Task: estimate the harmonic transition-state theory on rev-vdW-DF2 result for the reaction AlH3(N(CH3)3)* → AlH3* + N(CH3)3* on Al/Ni-terminated NiAl(110) precovered with 2.4 dmap per nm² (1.64 nm² cell, dmap: 1-dimethylamino-2-propoxide) (remark: this method missed its lab check on clean surfaces' barriers; the layer has a lower arrangement that the search missed; the barrier may be far too high, as the path may not begin at the reactant's lowest pose; may be too fast, as any rise to the separated fragments isn't counted).
Answer: log10 of the rate constant of the forward reaction in s⁻¹ at 200 °C 3.6, log10 of the rate constant of the forward reaction in s⁻¹ at 300 °C 5.2 and log10 of the rate constant of the forward reaction in s⁻¹ at 400 °C 6.3

Task: estimate the HSE06 on r²SCAN geometries result for an H atom (neighbours Ga at 1.52 Å (which has 4 O); nearest O at 2.35 and 2.52 Å) at an O vacancy with one H 2.5 Å away (charge 0; as H on metal; the missing O was bonded to 3 Ga; the metals nearest to the vacant site are Ga at 1.8 Å, Ga at 1.8 Å, Ga at 2.5 Å, Ga at 3.1 Å and Ga at 3.4 Å) in non-crystalline Ga$_2$O$_3$ (remark: a learned potential made the glass; this form is never the stable one in HSE06).
Answer: s-orbital spin population in the atom's PAW sphere 0.007 electrons

Task: estimate the RPBE//rev-vdW-DF2 result for the surface reaction TaI$_2$(a) → TaI(a) + I(a) on the Al termination of Al$_3$Ta(110) in the presence of 17.2 preadsorbed Al atoms per nm² (1.4 nm² cell) (remark: the surface itself rearranges; an adsorbed state may be short-lived; the products may have a lower form, or attract; the top lies below the separated reactants or products).
Answer: reverse reaction barrier with respect to separately adsorbed products -0.18 eV

Q: What does HSE06-D3(BJ)//r²SCAN+rVV10 give for the reaction Hf(NH2)* + 3 Cl* → Hf vacancy + HfCl3(NH2)(g) at a top Hf atom (originally bonded to 4 O and 3 Cl) on HfO$_2$($\bar{1}$11) (monoclinic, chlorinated surface, 9.2 Cl/nm²) (1.31 nm² cell) (remark: not checked against measurements; a state may be metastable; includes the strain of a crowded layer; may include a rearrangement of the surface)?
A: The energy cost of releasing the etch product from the surface into the gas phase is 2.54 eV.